First-principles data

2×1-reconstructed clean Si(001), reaction PH3(g) → PH2* + H* (dissociative adsorption; PH2 goes to the Si atom and H to the Ge atom) at the two atoms of one dimer (bare Si and bare Ge), 2.36 nm² cell / RPBE//r2SCAN+rVV10 (remark: r2SCAN+rVV10 missed its lab check on barriers) / activation energy with respect to the adsorbed reactant: 0.87 eV / apparent barrier referenced to separated reactants: 0.12 eV / ΔE‡_rev: 1.36 eV
α-cristobalite SiO2(101) with 4.9 single silanols per nm², reaction O-AlMe(OiPr)* + H → O-AlMe* + iPrOH (ligand's removal by a hydrogen atom; following O-H* + AlMe2(OiPr) → O-AlMe(OiPr)* + CH4; the grafted Al is bonded to one O and one OH of the surface), 1.63 nm² cell / r2SCAN+rVV10 (remark: not checked against measurements) / activation energy with respect to the adsorbed reactant: 0.86 eV / apparent barrier referenced to separated reactants: 0.77 eV / activation energy of the reverse reaction starting from the adsorbed products: 0.46 eV / max(E$_{j}$ − E$_{i}$) over all states i and later states j of the reaction path, including the desorbed state: 1.08 eV
Si(100)-(2×1), with one Cl on each dimer atom, etch step (*Si)SiCl3 + Cl(g) → *Si• + SiCl4(g) (Cl• breaking the last Si-Si back bond; once the site has reacted with 2 Cl2), 1.18 nm² cell / r2SCAN+rVV10 (remark: this method missed its lab check on barriers; includes the strain of a crowded layer; semilocal DFT tends to lower or remove radicals' barriers) / reaction barrier with respect to the adsorbed reactant: 0.44 eV
amorphous Si3N4 with 4.3 NH2 and 4.3 NH per nm², carrying the product of Ru(chd)(CO)3 → Ru(chd)(CO)2* + CO, reaction Ru(chd)(CO)2* + H2 → Ru(chd)(CO)2(H2) (which leaves the surface), 1.16 nm² cell / r2SCAN+rVV10 (remark: not checked against measurements; its edge-sharing tetrahedra may be unusually reactive; one patch of a glass that a learned potential made; the slab has a lower form) / energy barrier with respect to the adsorbed state: 0.85 eV / transition-state energy referenced to the reactants at infinite separation: 0.66 eV / energy change of reaction from isolated reactants to adsorbed products: 0.12 eV / ΔE, separated reactants → separated products: 0.78 eV / energy cost of desorbing the volatile by-product: 0.67 eV
H-covered Ge(110), reaction SiH2Cl2(g) + H* → SiH2Cl* + HCl(g) (exchange with a surface group; the two bonds swap partners) at a surface Ge atom, 1.36 nm² cell / ωB97M-V//r2SCAN+rVV10 (remark: not checked against measurements) / activation energy with respect to the adsorbed reactant: 2.48 eV / apparent barrier referenced to separated reactants: 2.16 eV / activation energy of the reverse reaction starting from the adsorbed products: 1.76 eV / max(E$_{j}$ − E$_{i}$) over all states i and later states j of the reaction path, including the desorbed state: 2.48 eV
clean Co(0001), reaction Ru(C6H6)(chd) → C12H13Ru* + H* (by C-H scission; Ru(C6H6)(chd) = (benzene)(1,3-cyclohexadiene)ruthenium), 0.84 nm² cell / r2SCAN+rVV10 (remark: this method missed its lab check on barriers; a higher saddle may lie on the way; crowded by its periodic images; the adsorbed molecule has a nearly broken bond) / energy barrier with respect to the adsorbed state: 1.26 eV